First-principles data

At the DFT-r2SCAN level, H$_4$FeO$_2$Cl$_2$ [C2/m, #12] (ε_[001] = +3%, uniaxial) (remark: doubtful: the cells may be in different spin or electronic states, so their differences needn't come from the stated change) shows a total energy per atom referenced to zero strain of -8.212 meV/atom and a uniaxial tensile stress (negative in compression) of 0.372 GPa.
At the r²SCAN+D3(BJ) level, silicon(II) sulfide (SiS) [Cmc2$_1$, #36] (ε_[100] = +0.75%, uniaxial) shows a total energy per atom referenced to zero strain of 0.682 meV/atom and a uniaxial tensile stress (negative in compression) of 1.287 GPa.
According to PET-OMat-S (machine-learned potential), CrRh [Pmma, #51] (+1.8% [010]/[001] shear strain) has a total energy per atom referenced to zero strain of 0.960 meV/atom and a σ$_{shear}$ of 1.341 GPa.
According to DFT-r2SCAN, anatase (titanium(IV) oxide) (-2% equibiaxial strain in (001)) has a total energy per atom referenced to zero strain of 9.118 meV/atom and an average in-plane normal stress (+ tensile, − compressive) of -6.175 GPa.